Calculated properties

SnS2 in #164 / HSE06 / heat of formation -0.43 eV atom⁻¹; vs experiment: formation enthalpy -154 kJ/mol (298 K)
Al3Li2KAsP3 in #44 / r2SCAN+rVV10 / heat of formation -0.70 eV atom⁻¹
Tl2BaSnTe4 in Ama2 / r2SCAN+rVV10 / heat of formation -0.77 eV atom⁻¹
In13Ca2Sb in #123 / r2SCAN+rVV10 / heat of formation -0.21 eV atom⁻¹